Simulation summary

1. C10H6Cl2AuI4N2 (P-1), -2% biaxial strain in the (001) plane: HSE06+D3(BJ) computed bandgap 0.00 eV
2. C6Cl4O2 (No. 14), external pressure of 3 GPa: vdW-DF-C09 computed bandgap 0.64 eV